First-principles data

Calculations on the reaction C4H3S* + H2O → thiophene + OH* at a full inhibitor layer of thiophene (bound by thiophene → C4H3S* + ½ H2; 4.7 per nm²) on bare Cu(111) (1.48 nm² cell) with optB88-vdW//r²SCAN+rVV10 (remark: r2SCAN+rVV10 missed its lab check on layers' densities and losses; the reference surface relaxed to a lower form; the surface rearranged as it relaxed) yield a reaction energy to the adsorbed products, relative to the separated reactants of -0.79 eV, an energy of the separated products relative to the separated reactants of -0.09 eV and a by-product desorption energy of 0.70 eV.
Calculations on the reaction OMe* + HfCl4 → Cl* + HfCl3(OMe) on (101) face of α-cristobalite (SiO₂) bearing 4.9 OCH₃ groups per square nanometer (1.63 nm² cell) with r²SCAN+rVV10 (remark: not checked against measurements) yield a reaction energy to the adsorbed products, relative to the separated reactants of 0.08 eV, an energy of the separated products relative to the separated reactants of 0.38 eV and a by-product desorption energy of 0.30 eV.
Calculations on the reaction Ru(C6H6)(chd) → Ru(C6H6)* + chd (Ru(C6H6)(chd) = (benzene)(1,3-cyclohexadiene)ruthenium) on hydroxylated m-ZrO₂(1̄11) with 4.5 × 10¹⁴ bridging OH/cm² (1.33 nm² cell) with rev-vdW-DF2//r²SCAN+rVV10 (remark: not checked against measurements) yield a reaction energy to the adsorbed products, relative to the separated reactants of 0.74 eV, an energy of the separated products relative to the separated reactants of 1.26 eV, a ΔE, separated reactants → separated products, annealed surface of 1.10 eV and a by-product desorption energy of 0.53 eV.
Calculations on the reaction MoCl5 → MoCl3* + Cl* + Cl* (in which further bonds part too) on OH-terminated wurtzite ZnO(0001) with a bridging hydroxyl density of 5.6 nm⁻² (1.08 nm² cell) with HSE06-D3(BJ)//r²SCAN+rVV10 (remark: not checked against measurements; other bonds change too; the polar slab has an unscreened field) yield an annealed-surface reaction energy, separated reactants to adsorbed products of -6.46 eV.
With rev-vdW-DF2//r²SCAN+rVV10, we obtain for the reaction Ru(EtCp)* + H2 → RuH* + EtCpH on amorphous WO3 with 4.1 OH per nm² (a model of tungsten's native oxide), carrying the product of O-H* + Ru(EtCp)(dmpd) → O-Ru(EtCp)* + Hdmpd (1.46 nm² cell) (remark: not checked against measurements; one patch of a glass that a learned potential made; the precursor's own reaction is doubtful) a reaction energy to the adsorbed products, relative to the separated reactants of 0.05 eV and a ΔE, separated reactants → separated products, annealed surface of 2.49 eV.
With r²SCAN+rVV10, we obtain for the reaction RuO4 → RuO3* + O* at a full inhibitor layer of 1-hexyne (bound by BuCCH → C6H9* + ½ H2; 6.3 per nm²), less one molecule per cell, on bare Ru(0001) (1.57 nm² cell) (remark: not checked against measurements; the inhibitors move aside, over an unknown barrier) a reaction energy to the adsorbed products, relative to the separated reactants of -2.61 eV.
Calculations on the reaction C4H11O3Si* + H2 → Si(nBu)(OH)3 + H* at a full inhibitor layer of butyltrihydroxysilane (bound by Si(nBu)(OH)3 → SiC4H11O3* + ½ H2; 5.4 per nm²) on clean (110) facet of W (1.48 nm² cell) with optB88-vdW//r²SCAN+rVV10 (remark: r2SCAN+rVV10 missed its lab check on layers' densities and losses) yield a reaction energy to the adsorbed products, relative to the separated reactants of 1.15 eV, an energy of the separated products relative to the separated reactants of 2.51 eV, a ΔE, separated reactants → separated products, annealed surface of 2.06 eV and a by-product desorption energy of 1.36 eV.
With RPBE//r²SCAN+rVV10, we obtain for the reaction Ru(EtCp)2 → C14H17Ru* + H* (by C-H scission; Ru(EtCp)2 = bis(ethylcyclopentadienyl)ruthenium) on clean (111) facet of Rh (0.99 nm² cell) (remark: not checked against measurements; its electronic state is in doubt; r2SCAN+rVV10's magnetism here may be an artefact) an annealed-surface reaction energy, separated reactants to adsorbed products of 0.53 eV.